Simulation summary

At the r2SCAN level, indium fluoride (InF₂) [C2/c, No. 15] (at a temperature of 300 K) shows a heat-carrier mean free path (median) of 3.4 nm, a median group velocity v_g of the heat carriers of 1.7 km s⁻¹ and a τ_median of heat-conducting phonons of 2.6 ps.

According to r2SCAN+rVV10, strontium tin sulfide (Sr₄SnS₅) [I4, No. 79] (at a temperature of 300 K) has a heat-carrier mean free path (median) of 20 nm, a median group velocity v_g of the heat carriers of 2.2 km s⁻¹ and a τ_median of heat-conducting phonons of 7.9 ps.

According to r2SCAN, SrSe₂O₅ [P1̄, No. 2] (at a temperature of 300 K) has a heat-carrier mean free path (median) of 19 nm, a median group velocity v_g of the heat carriers of 2.0 km s⁻¹ and a τ_median of heat-conducting phonons of 8.3 ps.

According to r2SCAN, sodium praseodymium oxide (NaPrO₂) [I4₁/amd, No. 141] (at a temperature of 600 K) has a heat-carrier mean free path (median) of 18 nm, a median group velocity v_g of the heat carriers of 2.8 km s⁻¹ and a τ_median of heat-conducting phonons of 4.9 ps.

According to r2SCAN, Lu2O2(O2) [C2/m] (at 600 K) has a heat-carrier mean free path (median) of 29 nm, a median group velocity v_g of the heat carriers of 2.7 km s⁻¹ and a τ_median of heat-conducting phonons of 9.6 ps.

At the r2SCAN+U+rVV10 level, radium manganese chloride (Ra₂MnCl₆) [P2₁/c, No. 14] (at a temperature of 300 K) shows a heat-carrier mean free path (median) of 26 nm, a median group velocity v_g of the heat carriers of 1.6 km s⁻¹ and a τ_median of heat-conducting phonons of 15 ps.

According to r2SCAN+U+rVV10, manganese chromium oxide (Mn₅CrO₁₂) [C2/m, No. 12] (at a temperature of 600 K) has a heat-carrier mean free path (median) of 22 nm, a median group velocity v_g of the heat carriers of 5.1 km s⁻¹ and a τ_median of heat-conducting phonons of 4.0 ps.

According to r2SCAN, orthorhombic Ca₂Si (at a temperature of 300 K) has a heat-carrier mean free path (median) of 13 nm, a median group velocity v_g of the heat carriers of 2.7 km s⁻¹ and a τ_median of heat-conducting phonons of 4.2 ps.